Experimentally, BaTiO3 (P4mm) has a density of 5.9 g/cm³ and a = 3.994, c = 4.038 Å (tetragonal, phase stable 263-397 K). According to PBEsol, tetragonal BaTiO3 (P4mm) has a crystal density of 6.045 g/cm3, an average nearest-neighbor distance of 2.089 Å, a cell parameter a of 3.968 Å and a ⟨dNN⟩ (Ba site, 8-fold coordination) of 2.798 Å. When LiNbO3 (R3c) at ambient pressure is measured, the smallest direct gap is 3.9 eV (single crystal, 298 K, direct transition). According to PBE, paraelectric LiNbO3 (R-3c) (at 3 GPa) has a calculated minimum direct energy gap of 2.634 eV. According to HSE06, SiS2-type beryllium dichloride (+2% biaxial strain in the (100) plane, other dimensions held) has a calculated minimum direct energy gap of 8.126 eV. At the LDA level, CdHgS2 (P3m1) (remark: without LO-TO splitting) shows a highest Γ-point phonon frequency of 310 cm^-1. At the MACE-MPA-0 (machine-learned potential) level, tetragonal ordered Hf0.6Zr0.4N (I4/mmm, tetragonal) (remark: without LO-TO splitting) shows a highest Γ-point phonon frequency of 453 cm^-1. In experiments on CrC (Fm-3m), a = 4.03 Å (NaCl type). At the LDA level, CrC (Fm-3m) shows a crystal density of 6.652 g/cm3, an average nearest-neighbor distance of 1.999 Å, a cell parameter a of 3.998 Å and a ⟨dNN⟩ (Cr site, 6-fold coordination) of 1.999 Å. According to rigid-ion Morse (force field), Zn2SnSiO6 (R3) (+3% biaxial strain in the (11-20) plane) has an energy difference ΔE with respect to the unstrained lattice of 18.30 meV atom⁻¹ and a mean in-plane normal stress in the tension-positive convention of 8.989 GPa. At the PBE+D3 level, orthorhombic anhydrous magnesium sulfate (Cmcm, orthorhombic) shows a calculated energy gap of 5.59 eV. At the WC level, monoclinic Nb2Mo2CN3 (P2/m, monoclinic) (+2% uniaxial strain along [010]) shows a density of states within about 0.2 eV of the Fermi energy of 0.279 states/eV per atom. According to WC, monoclinic YScAl2N4 (C2/m, monoclinic) has a calculated energy gap of 0.69 eV. According to PBE+U, Li2MnTi3O8 (R-3m) has a heat of formation of -3.06 eV per atom. At the HSEsol level, a nanosheet of hafnium nitride iodide shows a conduction band minimum below the vacuum level of 3.83 eV. According to LDA, orthorhombic SbNi3 has a density of states within about 0.2 eV of the Fermi energy of 0.718 states/eV per atom. According to PBE, cubic SrNaIn2 (Fm-3m, cubic) (-1.6% uniaxial strain along [110]) (remark: without LO-TO splitting) has a highest Γ-point phonon frequency of 147 cm^-1. At the PET-OMat-S+D3(BJ) (machine-learned potential) level, YInGeSiO7 (P1) (+1% biaxial strain in the (001) plane) shows an energy difference ΔE with respect to the unstrained lattice of 1.565 meV atom⁻¹ and a mean in-plane normal stress in the tension-positive convention of 1.873 GPa. At the vdW-DF level, BiMn2SbO6 (Cm) shows a calculated energy gap of 0.00 eV. At the PBE+D3(BJ) level, monoclinic GaAlO3 (Cm, monoclinic) (+2% biaxial strain in the (001) plane, other dimensions held) shows a conduction-band effective mass of 0.30 m0. At the PBEsol level, cubic Ti4MgZnS8 (F-43m, cubic) (remark: doubtful) shows a total magnetic moment per atom of 0.00 Bohr magnetons per atom. At the PBE level, trigonal ordered Sn0.5Ge0.25Si0.25 (P3m1, trigonal) shows an average volume per atom of 29.3 A^3/atom. According to MACE-MPA-0 (machine-learned potential), In3As2Sb (I-4m2) has a compression modulus of 47 GPa. Experimentally, unstrained HgCr2S4 (spinel, Fd-3m) has a saturation moment per atom of 0.78 μB (in a saturating field, metamagnetic, spiral order in zero field). At the PBEsol level, HgCr2S4 (Fd-3m) (-2% uniaxial strain along [001]) shows a total magnetic moment per atom of 0.85 Bohr magnetons per atom. According to r2SCAN, chalcopyrite silver indium disulfide (I-42d, tetragonal) (-2% biaxial strain in the (110) plane) has a conduction-band effective mass of 0.13 m0. According to r2SCAN, orthorhombic Sr2ZrTiO6 (Pmm2, orthorhombic) has a calculated minimum direct energy gap of 3.286 eV. At the LDA level, CsCl-type RuSi (Pm-3m) shows an average volume per atom of 12.2 A^3/atom. According to PBEsol, orthorhombic ordered In0.5Ga0.5N (Pna21, orthorhombic) has an average volume per atom of 13.3 A^3/atom. At the PBEsol level, 4H-zinc(II) sulfide (P63mc, hexagonal) shows a lowest ω_opt(Γ) (< 0 if imaginary) of 56.82 cm^-1. According to PBE+D3(BJ), Mo4S6SeTe (P3m1) (remark: doubtful: the gap is so narrow that the bands may be inverted) has a hole eff. mass (directional harmonic avg.) of 1.082 m0. At the PBEsol level, orthorhombic Hf2GeSiO8 (Cmm2, orthorhombic) shows a heat of formation of -2.86 eV per atom. In the lab, MgO (rocksalt, Fm-3m) shows a band gap of 7.5 eV (approximate value). At the PBE+D3 level, B4 magnesium monoxide shows a calculated minimum direct energy gap of 3.518 eV. At the GFN1-xTB (tight binding) level, tetragonal In4NPAs2 (P-42m, tetragonal) shows a lowest ω_opt(Γ) (< 0 if imaginary) of 19.81 cm^-1. At the SevenNet-l3i5 (machine-learned potential) level, tetragonal BaSrOSe (P4/mmm, tetragonal) (at 2 GPa) shows an average volume per atom of 26.7 A^3/atom. At the PBEsol level, Pt2PbSi (Pmc21) shows a crystal density of 13.39 g/cm3, an average nearest-neighbor distance of 2.482 Å, a cell parameter a of 3.812 Å, a cell length b of 7.788 Å, a lattice constant c of 5.223 Å and a ⟨dNN⟩ (Pb site, 8-fold coordination) of 3.028 Å.